{"compound": "P at the Σ7 (21-30)[0001] symmetric tilt grain boundary in hcp Ru", "system": "1.64 solute atoms per nm²", "method": "DFT-PBEsol", "remark": "the same calculation in r2SCAN missed its lab check", "energy change on moving the solute from its most stable bulk Ru site to the most stable segregation site (negative if bound) [eV]": -2.19}